Simulation summary

HSE run on zirconium tungstate (ZrW₂O₈) (C2/c) finished: min[E_CB2(k) − E_CB1(k)] for k near the CBM (HSE06, up to 5 eV) = 0.18 eV
HSE run on chernovite (yttrium arsenate) finished: min[E_CB2(k) − E_CB1(k)] for k near the CBM (HSE06, up to 5 eV) = 1.99 eV
HSE run on Sr₂MgB₂O₆ (C2/m) finished: min[E_CB2(k) − E_CB1(k)] for k near the CBM (HSE06, up to 5 eV) = 0.35 eV
HSE run on Pr2Zr2O7 (Fd-3m) (remark: without spin-orbit coupling) finished: min[E_CB2(k) − E_CB1(k)] for k near the CBM (HSE06, up to 5 eV) = 0.87 eV
HSE run on MgSn(BO3)2 (R-3) finished: min[E_CB2(k) − E_CB1(k)] for k near the CBM (HSE06, up to 5 eV) = 2.71 eV
HSE run on magnesium orthogermanate (Mg₂GeO₄) (Fd-3m) finished: min[E_CB2(k) − E_CB1(k)] for k near the CBM (HSE06, up to 5 eV) = 1.55 eV
HSE run on Ba3WO6 (Fm-3m) finished: min[E_CB2(k) − E_CB1(k)] for k near the CBM (HSE06, up to 5 eV) = 1.15 eV
HSE run on pyrochlore erbium stannate (remark: without spin-orbit coupling) finished: min[E_CB2(k) − E_CB1(k)] for k near the CBM (HSE06, up to 5 eV) = 1.88 eV
HSE run on CaB2C6 (Fmm2) finished: min[E_CB2(k) − E_CB1(k)] for k near the CBM (HSE06, up to 5 eV) = 0.41 eV
HSE run on Pb3Mg2O8 (P63mc) finished: min[E_CB2(k) − E_CB1(k)] for k near the CBM (HSE06, up to 5 eV) = 1.60 eV
HSE run on PdZnLa₂O₆ (R-3) finished: min[E_CB2(k) − E_CB1(k)] for k near the CBM (HSE06, up to 5 eV) = 1.30 eV
HSE run on Zn₃Sr₂O₅ (Immm) finished: min[E_CB2(k) − E_CB1(k)] for k near the CBM (HSE06, up to 5 eV) = 2.56 eV
HSE run on ZnBa₂O₃ (C2/c) finished: min[E_CB2(k) − E_CB1(k)] for k near the CBM (HSE06, up to 5 eV) = 0.64 eV